DFT (r2SCAN) gives InGa₃Al₃Sb₇ in No. 160 a formation energy of -0.24 eV/atom.